## reaction Mo((CH3)3CN)2(HN(CH3)2)(NH)* → Mo((CH3)3CN)2(NH)* + HN(CH3)2* on Mo/N-terminated β-Mo2N(001)
rev-vdW-DF2 results
remark: this method missed its lab check
barrier height from the adsorbed reactant to the transition state: 0.41 eV